Simulation summary

Q: What does r²SCAN give for the F-doped (21-31) twin boundary in hcp Ru (1.07 solutes per nm² of boundary) (remark: this method missed its lab check)?
A: The energy change on moving the solute from its most stable bulk Ru site to the most stable segregation site (negative if bound) is -2.18 eV.